| crystal | space group | method | result |
|---|---|---|---|
| KLuCoO3 | Cmcm, no. 63 | r2SCAN+U | Lu NQCC (absolute value) 1555 MHz; highest Lu NQR frequency 306 MHz; electric field gradient Vzz at Co 9.19 ×10²¹ V/m²; Co-site field-gradient asymmetry parameter 0.31; Co NQCC (absolute value) 93.3 MHz; highest Co NQR frequency 19.8 MHz |
| CaHfBi2 | R3m, no. 160 | r2SCAN+rVV10 | Hf NQCC (absolute value) 627 MHz; highest Hf NQR frequency 134 MHz |